First-principles data

Ba$_{2}$PuO$_{3}$N (space group Immm)
functional: r2SCAN meta-GGA
CBM effective mass: 7.20 mₑ

TiCrMn$_{2}$ (space group P4/mmm)
functional: r2SCAN meta-GGA
C$_{abs}$/V of a small sphere in water (400–700 nm): 15 μm²/μm³
C$_{abs}$/V of a small sphere in water (700–1350 nm): 7.6 μm²/μm³

CuGaBrCl$_{3}$ (space group P1)
functional: r2SCAN+rVV10
electron effective mass along a direction 10° from [110]: 0.45 mₑ
electron m* at 18° relative to the a–b plane normal: 0.52 mₑ
electron effective mass along a direction 15° from [1$\bar{1}$0]: 0.54 mₑ

antimony oxybromide (SbOBr) (space group C2/m)
functional: r2SCAN with spin–orbit coupling
r2SCAN E$_{g}$ w/ SOC: 2.48 eV

ordered ScHf$_{0.5}$Zr$_{0.5}$ (space group R3m)
functional: r2SCAN meta-GGA
E$_{form}$: 0.06 eV atom⁻¹

K$_{4}$BaV$_{2}$S$_{8}$ (space group Ibam)
functional: r2SCAN+rVV10
b-axis hole effective mass: 1.1 mₑ
hole effective mass along the a axis: 2.4 mₑ
hole mass parallel to the c-axis: 8.6 mₑ

PbC$_{2}$O$_{4}$·2H$_{2}$O (space group Pnma)
functional: r2SCAN+rVV10
E$_{form}$: -1.19 eV atom⁻¹

La2Pt4ZnSb3 (space group P-4m2)
functional: r2SCAN meta-GGA
La 5d partial density of states at the Fermi level per eV per La atom: 0.70
La 4f partial density of states at the Fermi level per eV per La atom: 0.12
Pt 5d partial density of states at the Fermi level per eV per Pt atom: 0.22
Zn 3d partial density of states at the Fermi level per eV per Zn atom: 0.010
Sb 5s partial density of states at the Fermi level per eV per Sb atom: 0.037
Sb 5p partial density of states at the Fermi level per eV per Sb atom: 0.27

Cu$_{7}$Ag (space group C2/m)
functional: r2SCAN meta-GGA
interband ε$_{2}$ averaged over 800–2500 nm: 2.8

PdCu$_{5}$Si$_{2}$ (space group Immm)
functional: r2SCAN meta-GGA
spectral width of the indefinite-permittivity range: 0.00 eV
interband ε$_{2}$ averaged over 800–2500 nm: 31

Hf$_{2}$Pd$_{2}$GaSb (space group I$\bar{4}$2d)
functional: r2SCAN shifted to the HSE06 gap
ordinary refractive index at 589 nm: 4.74
refractive index at 589 nm for light polarized along c: 4.99

K2Au2ThTe4 (space group C2/m)
functional: r2SCAN+rVV10
atomic volume: 32.4 Å³/atom

CePtSbH (space group P3m1)
functional: r2SCAN meta-GGA
Ce-projected spin moment magnitude from a calculation with spin-orbit coupling: 0.93 μB

HfZr$_{2}$ (space group Cmcm)
functional: r2SCAN meta-GGA
L*: 83
a* value: -2
CIELAB yellow-blue coordinate b*: 1
chroma (C*$_{ab}$): 3

CrNiRh4Ga2 (space group P4/mmm)
functional: r2SCAN meta-GGA
E$_{form}$: -0.45 eV atom⁻¹

Na$_{6}$ICl$_{5}$ (space group C2/m)
functional: r2SCAN+rVV10 shifted to the HSE06 gap
direct absorption edge (α = 1 μm⁻¹): 5.65 eV
theoretical E$_{onset}$ − E$_{g}$: 0.10 eV
direct absorption edge (α = 10 μm⁻¹): 6.90 eV
α at 589 nm (direct transitions only): 0.00 per μm
photovoltaic efficiency limit of a 0.5 μm film from direct optical transitions: 0.0 %

CsCdPuCl$_{6}$ (space group Imma)
functional: r2SCAN+U
energy above the ground-state hull: 73 meV/atom
crystal density: 3.46 g/cm3

NaAlTeS (space group Cc)
functional: r2SCAN+rVV10
absolute value of eQV_zz/h at the aluminum nucleus: 5.78 MHz
highest NQR transition frequency for Al: 1.72 MHz
principal EFG component V$_{zz}$ at the Te site: 23.8 ×10²¹ V/m²
η of the EFG at Te: 0.88
principal EFG component V$_{zz}$ at the S site: 6.05 ×10²¹ V/m²
η of the EFG at S: 0.87

RaEuFe$_{2}$O$_{5}$ (space group I4/mmm)
functional: r2SCAN+U
NN Fe–O separation: 1.91 angstrom
NN Eu–O separation: 2.50 angstrom
NN Ra–O separation: 2.82 angstrom

NdSe2 (space group P21/c)
functional: r2SCAN+rVV10
ΔE(VB1–VB2): 0.00 eV

MgIr4ZnGa2 (space group P4/mmm)
functional: r2SCAN meta-GGA
imaginary part of the dielectric constant due to interband transitions at 3 eV: 13
imaginary part of the dielectric constant due to interband transitions at 5 eV: 6.1

RbMnUSe$_{3}$ (space group Cmcm)
functional: r2SCAN+rVV10
number of 4p electrons per rubidium atom in filled states: 6.0
occupied Rb 4p band center relative to the Fermi level: -12.08 eV
number of 3d electrons per manganese atom in filled states: 5.4
occupied Mn 3d band center relative to the Fermi level: -3.65 eV
number of 6d electrons per uranium atom in filled states: 2.3
number of 5f electrons per uranium atom in filled states: 3.1

Au2InAsSe4 (space group P1)
functional: r2SCAN+rVV10
compression modulus: 24 GPa

PdCu$_{5}$Al$_{2}$ (space group Pbam)
functional: r2SCAN meta-GGA
wavelength of the reflectance dip: 480 nm
R at the reflectance dip: 43 %

CaIrGa$_{4}$ (space group Pmma)
functional: r2SCAN meta-GGA
principal EFG component V$_{zz}$ at the Ca site: -2.38 ×10²¹ V/m²
η of the EFG at Ca: 0.96
absolute value of eQV_zz/h at the calcium nucleus: 2.35 MHz
highest NQR transition frequency for Ca: 0.453 MHz

TmNiIn (space group P$\bar{6}$2m)
functional: r2SCAN meta-GGA
Fermi-level density of states: 0.80 per eV per atom

AuSnTe (space group Pca2$_{1}$)
functional: r2SCAN+rVV10
wavelength of the reflectance dip: 490 nm
R at the reflectance dip: 53 %

Na$_{2}$PbUCl$_{8}$ (space group P2/m)
functional: r2SCAN+U
number of 6s electrons per lead atom in filled states: 2.0
mean energy of the filled lead 6s states measured from the valence band edge: -6.30 eV
number of 6p electrons per lead atom in filled states: 1.2
number of 6d electrons per uranium atom in filled states: 2.1
number of 5f electrons per uranium atom in filled states: 2.7
mean energy of the filled uranium 5f states measured from the valence band edge: -1.07 eV

La$_{3}$CmO$_{4}$Cl$_{4}$ (space group Pmm2)
functional: r2SCAN meta-GGA
theoretical fundamental gap including spin–orbit effects: 3.51 eV

GdYS3 (space group Pnma)
functional: r2SCAN meta-GGA
atomic volume: 21.9 Å³/atom

thallium lead uranium sulfide (Tl2Pb2US6) (space group No. 12)
functional: r2SCAN+rVV10
electron effective mass m$_{n}$* (density of states): 34 mₑ
effective density of states in the conduction band at 300 K: 5e+21 cm⁻³
energy separation between the two lowest conduction bands: 0.26 eV
hole effective mass m$_{h}$*: 1.6 mₑ
hole density-of-states effective mass: 6.7 mₑ
valence band effective density of states N$_{v}$ at 300 K: 4.4e+20 cm⁻³

strontium orthosilicate (Sr$_{2}$SiO$_{4}$) (space group P2$_{1}$/m)
functional: HSE06 hybrid DFT
theoretical direct band gap: 6.23 eV
theoretical fundamental gap including spin–orbit effects: 6.21 eV